Simulation summary

formula  space group  theory  remark  alloy formation enthalpy from the R3m parent compounds GeSi2N4 and GeSn2N4 [meV atom⁻¹]
GeSnSiN4  Cm  LDA  doubtful: it includes the strain energy of another functional's geometry  60.05